DFT results

According to rev-vdW-DF2 with spin-orbit coupling, 4-layer WS₂ with AbA BcB AbA BcB stacking (sites labeled bottom to top, uppercase for anions, carriers induced equally by top and bottom gates, Fermi-Dirac occupations at 300 K, frozen geometry) (remark: not checked against measurements) has a carrier fraction in layer 1 (counted from the bottom) at 0.3×10¹³ cm⁻² electron doping of 0.18, a carrier fraction in layer 2 (counted from the bottom) at 0.3×10¹³ cm⁻² electron doping of 0.28, a carrier fraction in layer 3 (counted from the bottom) at 0.3×10¹³ cm⁻² electron doping of 0.40, a carrier fraction in layer 4 (counted from the bottom) at 0.3×10¹³ cm⁻² electron doping of 0.14, a carrier fraction in layer 1 (counted from the bottom) at 1×10¹³ cm⁻² electron doping of 0.21 and a carrier fraction in layer 2 (counted from the bottom) at 1×10¹³ cm⁻² electron doping of 0.26.